Simulation summary

| formula | system | theory | remark | result |
|---|---|---|---|---|
| selenium-doped silicon (Fd-3m) with a substitutional dopant concentration of 3.9×10²⁰ cm⁻³ (0.781 at.%) | periodic neutral impurities, r2SCAN lattice of the undoped host, spin-orbit coupling neglected | DFT (r2SCAN) | not checked against measurements; its carriers are neither clearly free nor bound; the conduction band edge is ill-defined | conduction band edge shift ΔEc on doping (lowest split level) -0.170 eV; spectral weight of the lowest level of the split conduction band edge 55 %; energy shift on doping of the second-lowest component of the split conduction band minimum 0.056 eV; unfolded spectral weight of the second-lowest component of the split conduction band minimum 25 %; 3rd-lowest CBM sublevel shift (doped minus undoped) 0.229 eV; spectral weight of the third-lowest level into which the conduction band edge splits 18 % |
| AlAs (F-43m) with O on 1.56% of the As sites (3.4×10²⁰ cm⁻³) | periodic array of neutral dopants, at the undoped r2SCAN lattice, site symmetry 3m, no spin-orbit coupling | LAK on r2SCAN geometries | not checked against measurements | minority-spin energy shift of the lowest split CBM component (doped minus undoped) 0.011 eV; spectral weight of the lowest minority-spin CBM-derived level 66 %; ΔE on doping, 2nd-lowest split CBM level (minority spin) 0.119 eV; minority-spin spectral weight carried by the second-lowest level arising from the splitting of the conduction band minimum (CBM) 27 % |
| 2H-WSe2:Cl (P63/mmc, [Cl] = 6.7×10²⁰ cm⁻³, 2.08% of Se sites) | neutral dopants periodically arranged in the layered bulk, cell fixed to the undoped r2SCAN+rVV10 one, spin-orbit interaction omitted | TASK on r2SCAN+rVV10 geometries | not checked against measurements | energy shift upon doping of the lowest majority-spin level of the split conduction band minimum -0.188 eV; spectral weight of the lowest sublevel of the split conduction band edge (majority spin) 26 %; doping-induced shift of the second-lowest sublevel of the split conduction band edge (majority spin) -0.018 eV; second-lowest split CB-edge level spectral weight, majority spin 69 % |
| S-doped GaAlAs2 (P-4m2, 1.4×10²¹ cm⁻³, 6.25% of As sites substituted) | neutral dopants arranged periodically in an ordered alloy, fixed undoped r2SCAN cell, without spin-orbit interaction | TASK on r2SCAN geometries | not checked against measurements | conduction band edge shift ΔEc on doping (lowest split level) -0.237 eV; spectral weight of the lowest level of the split conduction band edge 48 %; energy shift on doping of the second-lowest component of the split conduction band minimum -0.094 eV; unfolded spectral weight of the second-lowest component of the split conduction band minimum 49 % |
| α-phase Ga2O3 (space group R-3c) with 3.12% of the Ga atoms replaced by Sb (1.3×10²¹ cm⁻³) | periodic neutral impurities, r2SCAN lattice of the undoped host, spin-orbit coupling neglected | HSE06 on r2SCAN geometries | not checked against measurements; the conduction band edge is ill-defined | conduction band edge shift ΔEc on doping (lowest split level) -1.951 eV; spectral weight of the lowest level of the split conduction band edge 24 %; energy shift on doping of the second-lowest component of the split conduction band minimum 0.363 eV; unfolded spectral weight of the second-lowest component of the split conduction band minimum 75 % |
| GaP:O (F-43m, [O] = 1.5×10²¹ cm⁻³, 6.25% of the P sublattice) | periodic neutral impurities, r2SCAN lattice of the undoped host, spin-orbit coupling neglected | LAK on r2SCAN geometries | not checked against measurements | conduction band edge shift ΔEc on doping (lowest split level) -0.894 eV; spectral weight of the lowest level of the split conduction band edge 9 %; energy shift on doping of the second-lowest component of the split conduction band minimum 0.102 eV; unfolded spectral weight of the second-lowest component of the split conduction band minimum 86 % |
| SiGe (space group F-43m) doped with 3.7×10²⁰ cm⁻³ Se occupying 1.56% of the Si sublattice | periodically doped ordered alloy, neutral dopants in the -43m-symmetric configuration, cell held at the pristine r2SCAN size and shape, no spin-orbit interaction | DFT (r2SCAN) | not checked against measurements; its carriers are neither clearly free nor bound; the conduction band edge is ill-defined | conduction band edge shift ΔEc on doping (lowest split level) -0.206 eV; spectral weight of the lowest level of the split conduction band edge 37 %; energy shift on doping of the second-lowest component of the split conduction band minimum 0.033 eV; unfolded spectral weight of the second-lowest component of the split conduction band minimum 41 %; 3rd-lowest CBM sublevel shift (doped minus undoped) 0.159 eV; spectral weight of the third-lowest level into which the conduction band edge splits 21 % |
| InP (space group F-43m) doped with 3.1×10²⁰ cm⁻³ B occupying 1.56% of the In sublattice | ordered doping with neutral centers, lattice parameters constrained to undoped r2SCAN+rVV10 values, excluding spin-orbit coupling | LAK on r2SCAN geometries | not checked against measurements | conduction band edge shift ΔEc on doping (lowest split level) -0.119 eV; spectral weight of the lowest level of the split conduction band edge 86 %; energy shift on doping of the second-lowest component of the split conduction band minimum 0.449 eV; unfolded spectral weight of the second-lowest component of the split conduction band minimum 12 % |
| AlN (P63mc) at a doping level of 1.3×10²¹ cm⁻³ (2.78% substitution of Al by Pb) | periodic neutral impurities, r2SCAN lattice of the undoped host, spin-orbit coupling neglected | DFT (r2SCAN) | not checked against measurements; the conduction band edge is ill-defined | minority-spin energy shift of the lowest split CBM component (doped minus undoped) -1.622 eV; spectral weight of the lowest minority-spin CBM-derived level 24 %; ΔE on doping, 2nd-lowest split CBM level (minority spin) 0.242 eV; minority-spin spectral weight carried by the second-lowest level arising from the splitting of the conduction band minimum (CBM) 74 % |
| 2H-WS2:Zr (P63/mmc, [Zr] = 7.7×10²⁰ cm⁻³, 4.17% of W sites) | neutral dopants periodically arranged in the layered bulk, cell fixed to the undoped r2SCAN+rVV10 one, spin-orbit interaction omitted | HSE06 on r2SCAN+rVV10 geometries | not checked against measurements | conduction band edge shift ΔEc on doping (lowest split level) -0.039 eV; spectral weight of the lowest level of the split conduction band edge 22 %; energy shift on doping of the second-lowest component of the split conduction band minimum 0.034 eV; unfolded spectral weight of the second-lowest component of the split conduction band minimum 36 %; 3rd-lowest CBM sublevel shift (doped minus undoped) 0.104 eV; spectral weight of the third-lowest level into which the conduction band edge splits 38 % |
| HfS2 in space group P-3m1 doped to 1.7×10²¹ cm⁻³ with Nb on the Hf sublattice (11.1% of sites) | neutral dopants periodically arranged in the layered bulk, cell fixed to the undoped r2SCAN+rVV10 one, spin-orbit interaction omitted | TASK on r2SCAN+rVV10 geometries | not checked against measurements; its carriers are neither clearly free nor bound; the conduction band edge is ill-defined | energy shift upon doping of the lowest majority-spin level of the split conduction band minimum -0.855 eV; spectral weight of the lowest sublevel of the split conduction band edge (majority spin) 41 %; doping-induced shift of the second-lowest sublevel of the split conduction band edge (majority spin) -0.281 eV; second-lowest split CB-edge level spectral weight, majority spin 8 %; third-lowest conduction band edge sublevel shift on doping (majority spin) 0.306 eV; SW of the third-lowest conduction-band-edge sublevel, majority spin 48 % |
| V-doped 3C-SiC (F-43m) with 3.12% of the C sites substituted (1.5×10²¹ cm⁻³) | ordered doping, neutral 3m-symmetry centers, lattice parameters constrained to undoped r2SCAN values, excluding spin-orbit coupling | TASK on r2SCAN geometries | not checked against measurements; the conduction band edge is ill-defined | energy shift upon doping of the lowest majority-spin level of the split conduction band minimum -0.854 eV; spectral weight of the lowest sublevel of the split conduction band edge (majority spin) 15 %; doping-induced shift of the second-lowest sublevel of the split conduction band edge (majority spin) -0.748 eV; second-lowest split CB-edge level spectral weight, majority spin 32 %; third-lowest conduction band edge sublevel shift on doping (majority spin) 0.540 eV; SW of the third-lowest conduction-band-edge sublevel, majority spin 32 % |